Simulation summary

Task: estimate the optB88-vdW result for Co2 Fe1 Ir6 Zr3 [C2/m] (remark: not the ground state; doubtful: it includes the strain energy of another functional's geometry).
Answer: energy of mixing ΔE_mix (reference states: ZrIr₂Co and ZrIr₂Fe, both in space group P4/mmm) -1.727 meV per atom

Q: What does LDA+SOC give for Co1 Fe2 Ir6 Zr3 [C2/m] (remark: doubtful: it includes the strain energy of another functional's geometry)?
A: The energy of mixing ΔE_mix (reference states: ZrIr₂Co and ZrIr₂Fe, both in space group P4/mmm) is 0.851 meV per atom.